Computed values

HSE06 gives Al on La's site next to Y on La's site in hexagonal La2O3 (P-3m1) (charge +1, spin 1/2, about C1 symmetry) (remark: a lower, rearranged state exists) a total aluminum spin population of 0.00 electrons, a total lanthanum spin population of -0.01 electrons, a total oxygen spin population of 1.02 electrons and a total yttrium spin population of -0.01 electrons. DD-r²SCAN gives Ti(Mg) in magnesium oxide (MgO) (Fm-3m, #225) (total magnetic moment 1 μB for q = +1 and 2 μB for q = 0) a (0/1+) CTL above the VBM of 5.89 eV and a (0/1+) CTL below the CBM of 2.73 eV. r²SCAN predicts that 4H-SiC (P63mc) with S on 1.56% of the Si sites (7.6×10²⁰ cm⁻³) (periodic array of neutral dopants, site beside 4 C (hexagonal), at the undoped r2SCAN lattice, site symmetry m, no spin-orbit coupling) (remark: not checked against measurements; another form is close in energy, and other methods may prefer it) has a shift of the lowest split CBM level upon doping of -0.147 eV, a CB-edge spectral weight in the lowest split level of 15 %, a ΔE of the second-lowest split CBM level (doped minus undoped) of -0.029 eV, an unfolded spectral weight of the second-lowest component of the split conduction band minimum of 30 %, an energy change from undoped to doped crystal for the third-lowest sublevel of the conduction band minimum of 0.012 eV and a w3 of the split conduction band minimum of 16 %. LDA gives Pca2₁ ZrO2 with 6.25% Sn on the cation sites ((111) film, +2% epitaxial strain, one Zr30Sn2O64 SQS supercell) (remark: not checked against measurements) an a lattice parameter of 5.270 Å, a unit-cell dimension along the b axis of 5.050 Å and a c-axis lattice constant of 5.061 Å. r²SCAN+rVV10 gives a single Cu adatom at a densely packed step edge of Pd(100) (remark: the slab's magnetism may be an artefact) an energy change for attachment to the step from the lower terrace, relative to the terrace site of -0.333 eV. r²SCAN gives an O atom (bonded to 2 In and 1 Ga; 2.45 Å from the defect) at an O vacancy holding one H (charge -1; as H on metal; the missing O was bonded to 2 In and 1 Ga; nearest metals In at 1.8 Å, In at 1.8 Å, Ga at 2.1 Å, In at 3.1 Å and Ga at 3.2 Å) in amorphous multicomponent oxide with In, Ga and Zn cations in a mole ratio of 4:2:3 (remark: such values missed their lab check; a learned potential made the glass; it may ionize in a larger cell; metals trap two of the electrons, and in HSE06 such forms are almost never as stable as charge +1) a nuclear quadrupole coupling constant C_Q of ¹⁷O of 3.31 MHz and an asymmetry parameter of the nuclear quadrupole interaction of 0.05. r²SCAN+rVV10 gives a wurtzite-phase Al0.86B0.14N(0001) layer between two rhodium (111) contacts held at the same potential (single-domain ordered-alloy slab with 8 cation planes, minority cations forming zigzag chains, fcc rhodium strained to fit the slab, atomically abrupt interfaces) (remark: not checked against measurements) a fraction of the bulk out-of-plane polarization retained at the center of the film of 98 %. r²SCAN+rVV10 gives initially bare InP(110), after adsorbing 4.1 I per nm² (1.47 nm² cell) (remark: a rebuilt layer, which a real surface needn't reach; this method missed its lab check on level shifts) a vacuum-level shift ΔE_vac from the unmodified surface, with the slab-interior potential as reference of 0.87 eV. RPBE ΔSCF on r²SCAN+rVV10 geometries gives a C atom (in C5H5Ru; bonded to H, 2 C and Ru; one of 5 alike) of the adsorbed product of the step RuCp2 → Ru(C5H5)* + C5H5* on clean Al(111) (surface concentration Γ = 0.91 nm⁻²) (remark: not checked against measurements; the product may have lower forms) a C 1s core-level shift relative to C bonded to H, 2 C and Ru in gas-phase RuCp2 (adsorbate-free surface's work function added) of -1.39 eV. harmonic transition-state theory on r²SCAN+rVV10//rev-vdW-DF2 predicts that the reaction Rh(cyclo[CCHCHCHCH])(CO)2* → Rh(CO)2* + cyclo[CCHCHCHCH]* on Rh(100) (remark: the same calculation in rev-vdW-DF2 missed its lab check on barriers; an adsorbate's ring lies on the surface, and has nearly left its metal) has a log10 of the forward rate coefficient in s⁻¹ at 200 °C of 5.3, a log10 of the forward rate coefficient in s⁻¹ at 300 °C of 6.5 and a log10 of the forward rate coefficient in s⁻¹ at 400 °C of 7.4. r²SCAN gives GaP (F-43m) with Si on 6.25% of the Ga sites (1.5×10²¹ cm⁻³) (periodic array of neutral dopants, at the undoped r2SCAN lattice, no spin-orbit coupling) (remark: not checked against measurements; the sampled k-points may miss some valleys) an electron Fermi energy referenced to the conduction band edge of 0.288 eV. r²SCAN gives Cl bound to the Mo vacancy in dimolybdenum carbide (Mo2C) (Pbcn, #60) (3 Mo and 4 C around the Cl atom, C of the host moved out of lattice position) (remark: rough, from a coarse k-mesh) a relaxation volume of 5.0 Å³. HSE06 predicts that the Be(B)-C(N) complex in hexagonal boron nitride (at the measured lattice, charge 0, spin 1, about C2v symmetry, nucleus: B with 3 N at 1.41 to 1.47 Å, 3.05 Å from the atom with the most spin, mean of 2 alike) (remark: the ground state is unsure) has a ¹¹B quadrupolar coupling constant CQ of 3.76 MHz, a nuclear quadrupole coupling asymmetry η of 0.21, an integrated spin magnetization in the atom's Voronoi volume of 0.004 electrons and a p-projected spin magnetization within the atom's PAW sphere of 0.003 electrons. RPBE gives niobium trialuminide (NbAl3) (I4/mmm, #139) (D0₂₂, strain along the (100) normal only, in-plane cell frozen) (remark: past the first instability in r2SCAN) a true stress at 18% tensile strain of 25.9 GPa, a true stress at 21% tensile strain of 26.8 GPa, a true stress at 24% tensile strain of 27.0 GPa, a true stress at 27% tensile strain of 26.6 GPa and a true stress at 30% tensile strain of 25.9 GPa. PBEsol on rescaled r²SCAN geometries predicts that an additional He atom in a-Ti35Si22N43 (in one cell, at the highest saddle of the easiest endless path, with nearby atoms Si 1.95, N 1.97, N 1.99, Si 2.09, N 2.25, Ti 2.34, Ti 2.93 Å away, without zero-point energy) (remark: not checked against measurements; for H in metallic glasses such barriers are mostly above the measured ones; a learned potential made the glass) has an activation energy for permeation per atom, referenced to gaseous He of 2.55 eV and a diffusion barrier of 2.05 eV. r²SCAN+rVV10 gives the ligand transfer F* + HBr → Br* + HF, which hands Br to a top Al atom (originally bonded to 4 F and 2 O) on amorphous form of AlOF (A = 1.39 nm² per surface cell) (remark: this method missed its lab check on barriers; a higher saddle may lie on the way; one site of one small amorphous model; the barrier may be largely the molecule's release from another site; the starting site has a lower form) an activation energy from the adsorbed state of 0.81 eV, a transition state energy with respect to the separated reactants of 0.17 eV, a reverse barrier height referenced to the adsorbed products of 0.02 eV and a maximum energy climb along the path through desorption, from any state to a later one of 1.00 eV. ωB97X-D3(BJ) predicts that the gas-phase abstraction ReCl5 + CH3 → ReCl4 + CH3Cl has a partial atomic charge (Hirshfeld) on Re in product 1 of 0.44 e, a C-Cl distance (new bond, second product) of 1.77 Å, a Mayer's bond order for the new carbon-chlorine bond in the second-listed product of 0.97 and a partial atomic charge of carbon in the second product (Hirshfeld method) of -0.08 e. PBEsol ΔSCF on r²SCAN+rVV10 geometries gives a Ti atom (bonded to 4 Cl, and to Ge of the surface) of intact adsorbed TiCl4 on pristine p(2×2)-reconstructed Ge(100) with buckled dimers (surface concentration Γ = 0.78 nm⁻²) (remark: not checked against measurements; less sure, as electrons probably drifted into a level that the hole pulls down; less sure for a transition metal in a compound) a XPS chemical shift of Ti 2p3/2 vs. Ti bonded to 4 Cl in TiCl4(g) of -3.87 eV. HSE06 on r²SCAN geometries gives an O atom (bonded to 1 In, 1 Ga and 1 Zn; 2.69 Å from the defect) at interstitial H (charge -1; as H on metal; nearest metals In at 1.8 Å, In at 2.2 Å, Zn at 2.4 Å, Ga at 3.1 Å and Ga at 3.3 Å) in amorphous-phase InGaZnO4 (remark: such values missed their lab check; a learned potential made the glass; usually not the lowest form at this charge; includes a lasting rearrangement of the glass) a nuclear quadrupole coupling constant C_Q of ¹⁷O of 6.05 MHz. r²SCAN gives the recoil ejection of MoCl2 from the surface of initially clean Mo(100) with 7.6 Cl atoms added per nm² (kick along the outward normal to the group MoCl2 as a whole with ligands that it shared with its neighbours, which has 9 Mo-Mo and 2 Cl-Mo bonds to the surface and whose Mo lies 2.03 Å below the highest atom, 0.79 nm² cell at 0 K) a mean length of the Mo-Mo bonds anchoring it to the surface, before the kick of 2.96 Å, a mean d_Cl-Mo to the surface prior to the kick of 2.44 Å, an average length of the Mo-Cl bonds within the group before the kick of 2.56 Å, a total Bader charge of the group before recoil of -0.72 e, a q_Bader of the kicked Mo (before the kick) of 0.39 e and an average net atomic charge (Bader) per Mo atom bonded to it before the recoil is applied of 0.17 e. transition-state theory on r²SCAN+rVV10 predicts that the reaction Zn-O + CH3OH → Zn-OCH3 + H-O of one molecule with one Zn-O bond in vitreous Zn2SiO4 (single typical site, bond length 2.01 Å, first shell of target Zn: 4 O, of leaving O: 1 Si and 3 Zn, angles to the bond at O: 95°, 123°, 135°) (remark: not checked against measurements; a learned potential made the glass; other bonds change too; the search is unsure in glasses with a metal; includes the molecule's move from another atom, where it may react more easily; no tunnelling or back reaction) has a log₁₀ of the elementary-step rate constant in s⁻¹ once the molecule has reached the bond, at 400 °C of 0.5 and a log₁₀ of the elementary-step rate constant in s⁻¹ once the molecule has reached the bond, at 900 °C of 5.7. r²SCAN+rVV10 gives an F atom (bonded to C, and to Al of the surface; F-C 1.50 Å, F-surface Al 1.95 Å) of intact adsorbed hexafluoroacetylacetone (enol) on bare AlN (10-10) substrate (surface concentration Γ = 1.08 nm⁻²) (remark: at best metastable, as a reacted form is lower) a vertical offset Δz from the highest non-H atom of the pre-adsorption surface of 1.8 Å. HSE06 ΔSCF predicts that a Hf atom (bonded to 7 O at 2.00 to 2.44 Å; 3.0 Å from the defect's centre; 3.1 Å into the amorphous HfO2 from the interface) at an O vacancy (charge +2; 1.1 Å into the amorphous HfO2 from the interface) in a stack of amorphous InGa3Zn2O8 capped with amorphous HfO2 (remark: atoms' shifts narrowly missed their lab check; one small model of the interface; includes a wider rearrangement of the stack; the frozen core made Hf's shifts 21% too large in test molecules) has a Hf 4f chemical shift from the average binding energy in the bulk-like region of the amorphous HfO2 in the absence of the defect of 0.68 eV. PBEsol gives the band of the O-H stretch of hydrogen-bonded OH bonded to Si (2 modes per cell) at the reacting site after the step Hf-O-H* + SiH(NMe2)3 → Hf-O-SiH(NMe2)2* + HNMe2 (earlier: HfCl4 binds at O-H and loses Cl as HCl, then H2O replaces the grafted group's Cl with OH, releasing HCl (three times)) on α-cristobalite SiO2(101) with a single-silanol density of 4.9 nm⁻² (A_cell = 1.6 nm²) (remark: not checked against measurements; the product may have lower forms; rough, from few k-points) a per-cell infrared absorption intensity summed over x and y in the surface plane of 4100 km/mol. PBEsol ΔSCF on r²SCAN geometries gives the Sc(Ga)-N(i) complex in wurtzite gallium nitride (P6_3mc, #186) (charge -1, atom: Ga with 5 N at 1.96 to 2.17 Å, 2.2 Å from the defect) (remark: such values missed their lab check, which had only other elements) a binding-energy shift of the Ga 2p photoemission peak from its position in the defect-free material of -0.72 eV. HSE06 on r²SCAN geometries gives B-site-doped BAs (F-43m) with 5.7×10²⁰ C atoms per cm³ (1.56% of that sublattice) (periodically doped with neutral impurities, r2SCAN cell parameters from before doping, excluding SOC) (remark: not checked against measurements) a dopant scattering strength for electrons 0.01 eV from the band edge at scattering vector 0.66 Å⁻¹, as rms matrix element times cell volume of 90 eV Å³. rev-vdW-DF2 with HSE06 band edges gives Rh(Al) in In3AlAs4 (P-43m, #215) (ordered compound, μi set to the pure elements) (remark: not checked against measurements) a defect formation enthalpy with the Fermi energy at midgap of 2.14 eV and a most stable charge state with the Fermi level at midgap of 1 e. optB88-vdW on rev-vdW-DF2 geometries gives an ordered monolayer of the phosphonic acid C10H6F17O3P (R-PO(OH)2 → RPO3* + H2, R = 1H,1H,2H,2H-perfluorodecyl) on clean Ag(111) (2.78 × 10¹⁴ molecules/cm², 1 per cell) (remark: this kind of calculation missed its lab check; such changes were mostly too negative; noisy by about 0.05 eV) a work function change upon coating of 2.02 eV. rev-vdW-DF2 gives Hf(NH2)Br2(ads) → Hf(NH)Br2(ads) + H(ads) on HfN(100) with mixed Hf/N termination (remark: this method missed its lab check; the barrier may be too low, as DFT didn't follow the whole path) an activation energy from the adsorbed reactant of 0.64 eV. r²SCAN predicts that N on Si's site with added H near the interface of SiO2 on Si0.75Ge0.25(001) strained to Si (z = 3.8 Å into Si0.75Ge0.25, with z = 0 at interface 1) (remark: one site in one model; shallow levels aren't counted; the passivant doesn't stay bonded at the defect) has a charge state stable throughout the band gap of Si0.75Ge0.25 of 0.00 e. r²SCAN predicts that an O atom (bonded to 4 In; 2.66 Å from the defect) at an O vacancy holding one H (charge -1; as H on metal; the missing O was bonded to 3 In; nearest metals In at 1.7 Å, In at 1.9 Å, In at 2.2 Å, In at 3.3 Å and In at 3.7 Å) in amorphous-phase In2O3 (remark: such values missed their lab check; a learned potential made the glass; the structure isn't a minimum in HSE06; it may ionize in a larger cell; metals trap two of the electrons, and in HSE06 such forms are almost never as stable as charge +1) has a nuclear quadrupole coupling constant C_Q of ¹⁷O of 1.76 MHz and an asymmetry parameter of the nuclear quadrupole interaction of 0.66. HSE06 predicts that the Si(N)-Ti(Si) complex in beta-silicon nitride (charge +3, spin 1, on the N site with 3 Si at a mean 1.74 Å, about Cs symmetry, nucleus: Si with 4 N at 1.67 to 1.88 Å and 1 Si at 2.50 Å, 2.95 Å from the atom with the most spin) (remark: the isotropic part lacks core polarization) has a ²⁹Si A-tensor principal component of least magnitude of -3.34 MHz, a ²⁹Si principal hyperfine coupling constant (intermediate in magnitude) of -3.34 MHz and a ²⁹Si A-tensor eigenvalue of greatest magnitude of -4.60 MHz.